Calculated properties

We ran a mean-field microkinetic model on optB88-vdW//rev-vdW-DF2 (worse than guessing on published processes) on thermal ALD of MoSi2 on Mo/Si-terminated tetragonal MoSi2(110) from MoF5, then Si2H6 (doses: 10 Pa for 2 s then 100 Pa for 10 s, with 5 s purges) (remark: this model missed its lab check; growth from the precursor alone may be false; some by-products' volatility is assumed; self-limited growth) and found that its net growth per cycle (GPC) of Mo at 100 °C is 4.2 atoms/nm² and its net growth per cycle (GPC) of Si at 100 °C is 8.5 atoms/nm². When thermal ALD of Mo on Mo(321) from Mo(N(CH3)2)4, then O2, then H2 (doses: 10 Pa for 2 s then 100 Pa for 10 s then 100 Pa for 10 s, with 5 s purges) is calculated with a mean-field microkinetic model on RPBE//rev-vdW-DF2 (worse than guessing on published processes) (remark: this model missed its lab check; every site acts as a step edge in the model; the model has no sink for the precursor's carbon, so any that stays limits growth; saturation is unsure, as dense layers rebuild the surface; no growth of Mo, with solid Mo4O11 favoured; that may be false, as this functional puts deposition too far uphill), the net growth per cycle (GPC) of Mo at 400 °C is -0.018 atoms/nm².